DFT results

Crystal, System, Theory, Remark, Infrared intensity per cell for polarization perpendicular to the surface [km/mol]
4H-SiC(11-20) surface with all other sites capped by H, "band of the antisymmetric deformation of SiH3 bonded to C (the higher in wavenumber of 2 such; one mode per cell) at the reacting site after the step SiH4(g) → SiH3* + H* (at two bonded surface atoms (bare Si and bare C)), cell area 1.1 nm²", r²SCAN+rVV10, not checked against measurements; the product may have lower forms, 0.5